First-principles data

Q: What does DFT-PBEsol give for Si substituting for C (next to 3 Ta and 3 V) in TiTa2VC3 (R3m) (1 in 12) (remark: doubtful: the average over energy may be far from the value at the Fermi level itself, and can even change the other way)?
A: The density of states N(E) averaged over approximately EF ± 0.4 eV is 0.561 states/eV per atom.

Q: What does EV93 give for the (1 0 0) ZrTaN3 surface (Pnma) (film 5.7 angstroms in thickness)?
A: The E_vac − E_CBM is 3.54 eV.

Q: What does HISS give for the (10-10) Ti3Cu4Si2 surface (P-62m) (film 20.9 angstroms in thickness)?
A: The WF is 3.56 eV.

Task: estimate the DFT-r2SCAN result for PbSi3C2Ge2 (Fmm2).
Answer: c 10.78 angstrom, mass per unit volume 5.579 g/cm^3, average nearest-neighbor distance ⟨dNN⟩ 2.102 angstrom and Pb–neighbour distance averaged over the 4 closest atoms 2.694 angstrom

Task: estimate the r2SCAN+rVV10 result for a neutral O vacancy defect (next to 3 Cr and 2 Mg) in CaTi2O4-type MgCr2O4 (42-atom host supercell, chemical potentials taken from the elemental phases) (remark: not the ground state).
Answer: formation energy 5.73 eV

Task: estimate the DFT-PBEsol result for the (1 1 0) Y2CoZn surface (P4/mmm) (film 4.8 angstroms in thickness).
Answer: surface energy per unit area 1.12 J/m^2

Q: What does LAK give for Pb2Cd2SnSe5 (R-3m)?
A: The electron effective mass m* is 0.20 mₑ.

Q: What does RPA@r2SCAN give for CdHg3O4 (Pm)?
A: The ΔHf is -0.57 eV/atom.

Q: What does DFT-PBEsol give for a neutral Ti-on-Ni antisite defect (13-fold site) in Ti3Co4Ni2Al3 (P4mm) (cell size N_atoms = 48)?
A: The average nearest-neighbor outward relaxation at the defect site is 0.033 angstrom and the maximum displacement of a host atom from its unrelaxed position is 0.199 angstrom.

Q: What does DFT-PBEsol give for the (1 0 0) Mg2In5Bi surface (Pbam) (film 10.2 angstroms in thickness)?
A: The density of states N(E) averaged over approximately EF ± 0.2 eV is 0.399 states/eV per atom.

Q: What does DFT-PBEsol give for Ba2SrAl2SnO9 (P-3m1)?
A: The atomic volume is 12.3 Å3/atom.

Task: estimate the DFT-r2SCAN result for the (100) surface of InGa3Al2N6 (C2) (9.6 Å film).
Answer: calculated smallest direct gap 2.059 eV

Q: What does DFT (LDA) give for Li3Hg2In3Se3S5 (P1) (remark: doubtful: it includes the strain energy of another functional's geometry)?
A: The mixing energy relative to Li3Hg2In3Se8 and Li3Hg2In3S8 in the P-4 structure is 5.206 meV/atom.

Q: What does DFT-PBEsol give for Ca2PdCuAl4 (Amm2)?
A: The ΔHf is -0.51 eV/atom.

Q: What does r2SCAN+D3(BJ)-ATM give for the (1 0 0) CrB-type ScSi surface (film 7.9 angstroms in thickness)?
A: The density of states N(E) averaged over approximately EF ± 0.2 eV is 0.838 states/eV per atom.

Q: What does DFT-r2SCAN give for the (11-20) LiSnBr3 surface (R3c) (film 14.4 angstroms in thickness) (remark: doubtful: it includes the strain energy of another functional's geometry)?
A: The surface energy per unit area is 0.16 J/m^2.

Task: estimate the DFT-HSE06 result for Y3Rh2Ag (P4/mmm).
Answer: density of states N(E) averaged over approximately EF ± 0.2 eV 0.435 states/eV per atom

Q: What does mBEEF give for V3Ru (Fm-3m)?
A: The density of states N(E) averaged over approximately EF ± 0.2 eV is 0.587 states/eV per atom and the average Fermi velocity is 4.848 10⁵ m/s.

Q: What does HISS+SOC give for the (0 1 0) CdZn3Te4 surface (Cm) (film 8.7 angstroms in thickness)?
A: The E_vac − E_CBM is 3.16 eV.

Task: estimate the DFT-HSE06 result for Ru substituting for Zn in ilmenite-type ZnSnO3 (R-3) (1 in 8) (remark: doubtful: it includes the strain energy of another functional's geometry).
Answer: ΔE_sub 2.58 eV

Task: estimate the DFT (LDA) result for Hf4Si4TeS3 (I4mm) (remark: doubtful: it includes the strain energy of another functional's geometry).
Answer: mixing energy relative to HfSiS and HfSiTe in the P4/nmm structure 61.66 meV/atom

Q: What does SOGGA11 give for Fe substituting for Co in CoPtPdCu (P4mm) (1 in 8) (remark: doubtful: it includes the strain energy of another functional's geometry)?
A: The ΔE_sub is -0.40 eV.

Q: What does DFT-r2SCAN give for P replacing N (site 1 of 4) in InAl3N4 (P2_1) (1 of 16 replaced)?
A: The ΔE_sub is 2.86 eV.

Task: estimate the r2SCAN+SOC result for a neutral Mg vacancy defect (next to 12 Mg) in CaMg14Hf (P-6m2) (cell size N_atoms = 32).
Answer: density of states N(E) averaged over approximately EF ± 0.4 eV 0.527 states/eV per atom

Q: What does PET-MAD-S 1.6 (machine-learned potential) give for Pb5S4Se (I4/m)?
A: The elastic constant C44 is 14.97 GPa, the Poisson's ratio (Hill) is 0.295, the polycrystalline longitudinal sound velocity is 3.434 km/s, the speed of sound (shear waves, polycrystal) is 1.850 km/s and the θD^el is 204.2 K.

Task: estimate the DFT-PBEsol result for B replacing N (site 6 of 7) in HfZr5TiN7 (Cm) (1 of 21 replaced).
Answer: density of states N(E) averaged over approximately EF ± 0.4 eV 0.326 states/eV per atom

Task: estimate the DFT (LDA) result for Lu substituting for Ti in rhombohedral BaTiO3 (R3m) (1 in 7).
Answer: calculated widest gap in the density of states around EF 2.397 eV and calculated energy gap between occupied and unoccupied states 0.000 eV
In the lab, BaTiO3 (perovskite) shows a band gap of 3.2 eV (approximate, undoped).

Task: estimate the DFT-PBEsol result for W replacing vanadium in Ti4VGe3 (C2/c) (1 of 4 replaced).
Answer: ΔE_sub 0.42 eV

Task: estimate the DFT-PBEsol result for WNi2Si3 (Pmc2_1).
Answer: density of states N(E) averaged over approximately EF ± 0.4 eV 0.246 states/eV per atom

Task: estimate the sX-LDA result for LiV3O8 (P2_1/m).
Answer: calculated widest gap in the density of states around EF 3.035 eV and calculated energy gap between occupied and unoccupied states 3.035 eV

Task: estimate the DFT-PBEsol result for a neutral Al-on-Ru antisite (next to 6 Al, 6 Ru and 2 Ta) in TaRu5Al4 (P-1) (30-atom cell).
Answer: density of states N(E) averaged over approximately EF ± 0.4 eV 0.432 states/eV per atom

Q: What does DFT-HSE06 give for SrAgTeBr (P4/nmm)?
A: The atomic volume is 28.8 Å3/atom.